Zn$_2$La$_2$AsSbO$_2$ (P4mm) by PBEsol → K$_0$ 71 GPa
CaSr$_2$BaSb$_2$O (I4mm) by LDA → K$_0$ 42 GPa
TaMo2WSe8 (Pmm2) by GFN1-xTB (tight binding) → K$_0$ 51 GPa
GaAlNi$_8$Fe$_6$ (Cmmm) by r2SCAN → K$_0$ 185 GPa
BaSr2CrF8 (P-1) by MACE-MPA-0 (machine-learned potential) → K$_0$ 27 GPa
CsLiSnCl6 (P312) by MACE-MPA-0+D3(BJ) (machine-learned potential) → K$_0$ 14 GPa
RhRuZr$_4$ (P4/mmm) by PBEsol → K$_0$ 148 GPa
La3BiO3 (C2/m) by MACE-MPA-0+D3(BJ) (machine-learned potential) → K$_0$ 81 GPa
Ni$_2$PtPdCo$_2$Fe$_6$ (Cm) by EAM (force field) → K$_0$ 148 GPa
AgBaSi (Immm) by PET-OMat-S (machine-learned potential) → K$_0$ 41 GPa
CaRuCoSi2 (I-4m2) by PET-OMat-S (machine-learned potential) → K$_0$ 113 GPa
GaMo$_2$C (R3m) by SevenNet-l3i5 (machine-learned potential) → K$_0$ 170 GPa
Ti$_2$ZrHfN$_4$ (P4mm) by PBEsol → K$_0$ 273 GPa
SnPb2Ge2Si (Cm) by SevenNet-l3i5 (machine-learned potential) (remark: doubtful: it relaxed to a cell whose proportions differ from the given one's by over 8%) → K$_0$ 48 GPa
HgCdMg$_3$SeTe$_4$ (Cm) by MACE-MPA-0+D3(BJ) (machine-learned potential) → K$_0$ 40 GPa
Mo$_4$W$_2$Ta (I4mm) by PBEsol → K$_0$ 283 GPa
Rb2TiBr2Cl4 (I4/mmm) by HSE06 → K$_0$ 11 GPa
PdIr$_2$Ti$_3$ (P4/mmm) by PBEsol → K$_0$ 216 GPa
Zr3RhCo2Ga3 (P-62m) by PBEsol → K$_0$ 164 GPa
ferroelectric LiTaO3 (R3c) by SevenNet-l3i5+D3(BJ) (machine-learned potential) → K$_0$ 128 GPa; vs measured: bulk modulus 124.6 GPa (single crystal, 298 K, constant E, Reuss value from measured single-crystal elastic constants)
Cd$_4$Te$_2$SSe (Cm) by Stillinger-Weber (force field) → K$_0$ 48 GPa
AlNi$_8$ (I4/mmm) by PET-OMat-S (machine-learned potential) → K$_0$ 196 GPa
In$_6$AuCuLa$_2$ (Amm2) by r2SCAN → K$_0$ 71 GPa
Pd$_4$La$_2$As$_3$Te (P-4m2) by PBEsol → K$_0$ 113 GPa
NiRhPd$_3$ (Cm) by SevenNet-l3i5 (machine-learned potential) → K$_0$ 201 GPa
Al$_3$W$_6$NbTa$_2$ (Immm) by PBEsol → K$_0$ 229 GPa
Ga$_3$NbTi$_4$ (I4/mcm) by SevenNet-l3i5 (machine-learned potential) → K$_0$ 112 GPa
HfLu$_4$N$_4$ (I4/m) by PET-OMat-S (machine-learned potential) → K$_0$ 146 GPa
Ga$_3$FeMg$_2$ (Cmcm) by PBEsol → K$_0$ 84 GPa
Ca$_2$GeTe$_3$ (Immm) by MACE-MPA-0 (machine-learned potential) → K$_0$ 42 GPa
AlSiO3 (P-31m) by SevenNet-l3i5 (machine-learned potential) → K$_0$ 120 GPa
SrAg2In5 (Immm) by PBEsol → K$_0$ 53 GPa